| formula | symmetry | system | functional | remark | result |
|---|---|---|---|---|---|
| KNaSmNbO₅ | P4/nmm, no. 129 | - | r²SCAN | - | electronic dielectric constant 3.37; ionic dielectric constant ε_ion 9.73; refractive index (RI) 1.84; linear birefringence 0.057; normal-incidence reflectivity from ε∞ 0.087; electronic polarizability αe 14.0 Å³ per formula unit |
| pavonite (AgBi₃S₅) | - | - | r²SCAN+SOC | The undoped crystal's own electrons and holes change the coefficient by 10 μV/K or more up to 10¹⁹ per cm³ at 600 K and up to 10²⁰ at 900 K, and the second set's often at heavier doping and lower temperature too. Those values, of which some even have their sign reversed, hang on the gap, and on giving electrons and holes the same relaxation time. r2SCAN usually makes a gap too narrow. HSE06 gives these bands a gap of 0.64 eV | Seebeck coefficient α without doping (third most conductive axis, T = 300 K) 133 uV/K; Seebeck coefficient α without doping (third most conductive axis, T = 600 K) 100 uV/K; Seebeck coefficient α without doping (third most conductive axis, T = 900 K) 95 uV/K |
| In2ZrBr6 | P4/mnc | holes | r²SCAN+SOC | - | maximum PF/τ at room temperature 10 ×10¹⁰ W/(m K² s); maximum PF/τ at 600 K 16 ×10¹⁰ W/(m K² s); maximum PF/τ at 900 K 19 ×10¹⁰ W/(m K² s) |
| C₁₀H₁₈CaO₅ | P-1, no. 2 | mobile holes (h⁺) | r²SCAN+SOC | The holes are so heavy that they may hop rather than move in bands, which the calculation assumes | Seebeck coefficient (1e+18 cm⁻³ doping, 900 K) 882 uV/K; Seebeck coefficient (1e+19 cm⁻³ doping, 900 K) 683 uV/K; Seebeck coefficient (1e+20 cm⁻³ doping, 900 K) 484 uV/K; Seebeck coefficient (1e+21 cm⁻³ doping, 900 K) 283 uV/K |
| CsNdS₂ | P6₃/mmc, no. 194 | - | r²SCAN and r²SCAN+rVV10 | - | electronic dielectric constant 4.68; ionic dielectric constant ε_ion 7.43; refractive index (RI) 2.16; linear birefringence 0.163; normal-incidence reflectivity from ε∞ 0.135; electronic polarizability αe 16.2 Å³ per formula unit |
| Li₃CaMnN₃ | R-3, no. 148 | - | r²SCAN | - | total magnetic moment per atom 0.0 μB/atom |
| CrVO4-type InPO₄ | - | - | r²SCAN | - | mean polar LO phonon energy 60 meV |
| C₄H₄CuN₃O₃ | Pnma, no. 62 | - | r²SCAN+rVV10 and r²SCAN | - | wavenumber ν̃ of the most intense IR line 1306 cm^-1; IR intensity of the most intense mode 1028 km/mol; total IR intensity 2966 km/mol; maximum polar-mode LO frequency ωLO 3225 cm^-1 |